Formula; Symmetry; System; Functional; Remark; Result
CaCo5; P6/mmm; +3.6% shear strain between [11-20] and [1-100]; DFT-r2SCAN; doubtful: the cells may be in different spin or electronic states, so their differences needn't come from the stated change; "average DOS within approximately ±0.2 eV of the Fermi level 0.914 states/eV per atom; spin polarization around the Fermi energy -77.71 %; maximum site-projected spin moment 1.825 μ_B"
Ir7Nb5; Pmm2; ε_biax = +3.6% in the (001) plane; DFT (LDA); -; average DOS within approximately ±0.4 eV of the Fermi level 0.807 states/eV per atom
ScVTa2O8; P2; +3% biaxial strain in the (001) plane; SCAN+rVV10; -; maximum site-projected spin moment 1.834 μ_B
C15H10Te2; P-1; -; r2SCAN-L; doubtful: it includes the strain energy of another functional's geometry; formation energy 0.05 eV per atom